Calculations on HgRh$_{2}$Li$_{4}$Si (space group R3m) with optB88-vdW yield a formation energy per atom of -0.49 eV per atom. Calculations on MoFe2Al (space group Fm-3m) with EAM (force field) yield a lowest q = 0 optical phonon frequency ν$_{opt}$ (minus sign if imaginary) of 207.1 cm⁻¹. Calculations on InPS$_{4}$ (space group I-4) (uniaxially strained by +3% along [100]) with PBE yield an electron band mass of 0.44 m_e. Calculations on TaWSe2Te2 (space group P3m1) (+1.5% biaxial strain in the (0001) plane, other dimensions held) with LDA (remark: doubtful) yield a near-Fermi-level density of states (DOS, window half-width ≈ 0.4 eV) of 0.450 states/eV per atom.